Simulation summary

| Compound | Space group | Case | Functional | Result |
|---|---|---|---|---|
| Sn3In2S7 | P2_1/m | - | Boltzmann equation in r2SCAN+rVV10 | mean phonon Γ/ω at 300 K (r2SCAN BTE) 15.38 % |
| HgCdTeS | R3m | - | Boltzmann equation in r2SCAN+rVV10 | mean phonon Γ/ω at 300 K (r2SCAN BTE) 10.09 % |
| LiTCB (LiBC4N4) | P-43m | - | Boltzmann equation in r2SCAN | mean phonon Γ/ω at 300 K (r2SCAN BTE) 29.16 % |
| SbN3Cl4 | P2_1/c | - | Boltzmann equation in r2SCAN+rVV10 | mean phonon Γ/ω at 300 K (r2SCAN BTE) 22.47 % |
| perovskite gadolinium indate | - | temperature: 300 | Boltzmann equation in r2SCAN | mean phonon Γ/ω at 300 K (r2SCAN BTE) 7.17 %; fractional contribution of intermode tunnelling to κph at T = 300 K from the phonon Boltzmann equation in r2SCAN 30.80 % |
| MgCu2Br4 | I-42m | - | Boltzmann equation in r2SCAN | mean phonon Γ/ω at 300 K (r2SCAN BTE) 6.54 % |
| rubidium calcium fluorocarbonate (RbCa(CO3)F) | P-62m | - | Boltzmann equation in r2SCAN | mean phonon Γ/ω at 300 K (r2SCAN BTE) 40.89 % |
| Sc3AsTe3 | Pm-3m | temperature: 300 | Boltzmann equation in r2SCAN+rVV10 | mean phonon Γ/ω at 300 K (r2SCAN BTE) 1.45 %; fractional contribution of intermode tunnelling to κph at T = 300 K from the phonon Boltzmann equation in r2SCAN 3.13 % |
| ordered Sr0.75Ca0.25O | Pm-3m | - | Boltzmann equation in r2SCAN | mean phonon Γ/ω at 300 K (r2SCAN BTE) 22.40 % |
| VMgCuO4 | Cmcm | - | Boltzmann equation in r2SCAN | mean phonon Γ/ω at 300 K (r2SCAN BTE) 13.05 % |
| Bi2GeTe4 | R-3m | - | Boltzmann equation in r2SCAN+rVV10 | mean phonon Γ/ω at 300 K (r2SCAN BTE) 8.74 % |
| Ga3Co4Ge | R3 | temperature: 300 | Boltzmann equation in r2SCAN | mean phonon Γ/ω at 300 K (r2SCAN BTE) 1.78 %; fractional contribution of intermode tunnelling to κph at T = 300 K from the phonon Boltzmann equation in r2SCAN 8.57 % |